Simulation summary

- half-Heusler LiCaP (F-43m): r²SCAN ρ_calc 1.891 g/cm3, average nearest-neighbor distance 2.812 Å, a-axis lattice constant 6.494 Å, mean distance between the calcium site and the 4 closest atoms 2.812 Å
- RbCdIrH6 (F-43m): HSE ρ_calc 6.204 g/cm3, average nearest-neighbor distance 1.890 Å, a-axis lattice constant 7.513 Å, mean distance between the rubidium site and the 12 closest atoms 2.665 Å
- YAlGa (P-6m2): r²SCAN ρ_calc 4.924 g/cm3, average nearest-neighbor distance 2.717 Å, a-axis lattice constant 4.325 Å, c lattice constant 3.864 Å, mean distance between the gallium site and the 3 closest atoms 2.497 Å
- YSbO3 (R3m): r²SCAN ρ_calc 4.842 g/cm3, average nearest-neighbor distance 2.025 Å, a-axis lattice constant 6.222 Å, c lattice constant 7.938 Å, mean distance between the antimony site and the 6 closest atoms 2.642 Å
- HfNH (F-43m): HSE ρ_calc 10.55 g/cm3, average nearest-neighbor distance 2.146 Å, a-axis lattice constant 4.957 Å, mean distance between the hafnium site and the 8 closest atoms 2.146 Å
- AlGa4N3O3 (Pmm2): r²SCAN ρ_calc 4.953 g/cm3, average nearest-neighbor distance 1.853 Å, a-axis lattice constant 3.143 Å, b lattice parameter 9.480 Å, c lattice constant 4.454 Å, average distance from Al to its 4 nearest neighbors 1.900 Å
- ZrMo2CN2 (Imm2): r²SCAN ρ_calc 8.064 g/cm3, average nearest-neighbor distance 2.142 Å, a-axis lattice constant 3.113 Å, b lattice parameter 4.336 Å, c lattice constant 9.860 Å, mean distance between the molybdenum site and the 6 closest atoms 2.249 Å
- TlInZnSiTe4 (I222): r²SCAN ρ_calc 6.192 g/cm3, average nearest-neighbor distance 2.770 Å, a-axis lattice constant 6.778 Å, b lattice parameter 8.512 Å, c lattice constant 8.580 Å, average distance from Tl to its 10 nearest neighbors 3.572 Å